Calculated properties

Crystal & Space group & Case & Theory & Result \\
\hline
TiNbSiC & P6₃mc, no. 186 & - & DFT-r2SCAN & density ρ 5.636 g cm⁻³; average nearest-neighbor distance 2.277 angstrom; a 3.090 angstrom; unit-cell parameter c 12.89 angstrom; mean Si-site bond distance (CN = 12) 2.887 angstrom \\
titanium boride (Ti₃B₄) & Immm, no. 71 & - & DFT-PBEsol & electronic DOS in a window of about ±0.2 eV centered on the Fermi energy 0.349 states/eV per atom \\
GaAl₃P₃N & Amm2, no. 38 & - & GFN1-xTB (tight binding) & modulus of rigidity (Hill average) 35.47 GPa; isotropic Young's modulus in the Voigt–Reuss–Hill (VRH) scheme 91.48 GPa; ν_VRH 0.289; calculated Vickers hardness (empirical relation) 5.357 GPa; longitudinal sound speed in the polycrystalline material 6.612 km/s; transverse acoustic velocity vT in polycrystalline form 3.599 km/s \\
Y3Co2Ga & P4/mmm & -2.25% biaxial strain in the (001) plane & r2SCAN+rVV10 & magnetization M 0.21 μ_B/atom \\
sodium lead selenide (Na₂PbSe₂) & P3̄m1, no. 164 & - & DFT (LDA) & calculated direct gap Eg,dir 1.467 eV \\
La-Pd-Au compound LaPd₂Au₄ & I4/mmm, no. 139 & - & WC & calculated energy gap 0.00 eV \\
Sc-Ti-In compound ScTiIn & Cmcm, no. 63 & - & DFT-r2SCAN & a 4.928 angstrom; b lattice parameter 8.535 angstrom; unit-cell parameter c 5.976 angstrom; density ρ 5.487 g cm⁻³; average nearest-neighbor distance 2.893 angstrom; average distance from Ti to its 14 nearest neighbors 3.181 angstrom \\
GaBrI₂ & Cm, no. 8 & - & HSE06+D3 & calculated energy gap 2.75 eV \\